When HfN (Fm-3m) is measured, the density is 13.7 g/cm³. We ran DFT-PBEsol on HfN (#194) and found that its lattice constant a is 3.119 Å, its lattice constant c is 5.382 Å, its density is 14.10 g/cm³ and its mean distance to the nearest neighbour is 2.248 Å.
We ran rev-vdW-DF2 on W2Mo2Se3Te5 (P3m1) (+2% uniaxial strain along [0001]) and found that its lattice constant a is 3.440 Å, its lattice constant c is 27.97 Å, its density is 8.310 g/cm³, its mean distance to the nearest neighbour is 2.659 Å, its shortest distance from Mo to its first shell of neighbours is 2.562 Å and its longest distance from Mo to its first shell of neighbours is 2.726 Å.
We ran DFT (LDA) on Ir2Au2Ga3Al3 (#6) (+1.6% uniaxial deformation along [001]) and found that its lattice constant a is 5.163 Å, its lattice constant b is 4.202 Å, its lattice constant c is 7.470 Å, its density is 10.95 g/cm³, its mean distance to the nearest neighbour is 2.510 Å and its shortest distance from Au to its first shell of neighbours is 2.467 Å.
Measurements on unstrained Cu6SnMoS8 (hemusite) find a density of 4.47 g/cm³. We ran DFT-PBEsol on Cu6SnMoS8 (#6) (biaxially strained by -0.5% in the (001) plane) and found that its lattice constant a is 6.149 Å, its lattice constant b is 7.416 Å, its lattice constant c is 6.424 Å, its density is 4.832 g/cm³, its mean distance to the nearest neighbour is 2.262 Å and its shortest distance from Sn to its first shell of neighbours is 2.418 Å.
We ran DFT-PBE on W3O8 (#65) (biaxially strained by +1.5% in the (001) plane) and found that its lattice constant a is 6.641 Å, its lattice constant b is 10.44 Å, its lattice constant c is 3.807 Å, its density is 8.548 g/cm³, its mean distance to the nearest neighbour is 1.931 Å and its shortest distance from W to its first shell of neighbours is 1.903 Å.
We ran DFT-PBE on ZnTiBi2 (#156) and found that its lattice constant a is 4.377 Å, its lattice constant c is 7.421 Å, its density is 7.165 g/cm³, its mean distance to the nearest neighbour is 2.789 Å, its shortest distance from Zn to its first shell of neighbours is 2.801 Å and its longest distance from Zn to its first shell of neighbours is 2.954 Å.
Experimentally, Sr (Fm-3m) has a density of 2.54 g/cm³ (given as specific gravity). We ran DFT-PBEsol on Sr (#194) and found that its lattice constant a is 4.177 Å, its lattice constant c is 13.79 Å, its density is 2.793 g/cm³ and its mean distance to the nearest neighbour is 4.177 Å.
We ran DFT-PBEsol on ScInO3 (#194) (P = 6 GPa) and found that its lattice constant a is 3.450 Å, its lattice constant c is 12.01 Å, its density is 5.574 g/cm³, its mean distance to the nearest neighbour is 2.079 Å, its shortest distance from O to its first shell of neighbours is 1.992 Å and its longest distance from O to its first shell of neighbours is 2.180 Å.